[HSE06 hybrid DFT] ordered PtS1.5Se0.5, Te_S (site 1 of 3) in a sheet, 5.56% Te (remark: doubtful): conduction band minimum below the vacuum level = 4.16 eV
[r2SCAN meta-GGA] orthorhombic SnTiS4(110) surface (Imma, no. 74), 10.0 Å film: conduction band minimum below the vacuum level = 5.35 eV
[HISS+SOC] ScSr2SbO6, (010)-oriented film, about 11 Å thick, with S for the outermost O: conduction band minimum below the vacuum level = 4.88 eV
[DFT-LDA] V2MnBr6 (C2/m), sheet, 1 layer (remark: not the ground state): conduction band minimum below the vacuum level = 4.63 eV